* methylated amorphous SiO2 (a model of SiOCH), with 2.8 Si-CH3 and 1.4 OH per nm², reaction C5H9O2* + H2 → tBuCOOH + H* at a full inhibitor layer of pivalic acid (bound by tBuCOOH + OH* → C5H9O2* + H2O; 0.7 per nm²), 1.45 nm² cell, gas at 10 Pa: transition-state theory on r2SCAN+rVV10 (remark: this method missed its lab check on layers' densities and losses; one patch of a glass that a learned potential made; the slab may have a lower form) Arrhenius activation energy Ea with the adsorbed state as initial state, T = 250 °C 1.75 eV, log10 of the first-order pre-exponential factor for reaction of the adsorbed species in s⁻¹ at 250 °C 9.1, log10 k_fwd (k_fwd in s⁻¹, adsorbed reactant) at 250 °C -7.7, log10 of the rate constant of the reverse reaction in s⁻¹ at 250 °C 4.5, log10 of the reaction probability at 250 °C -19.8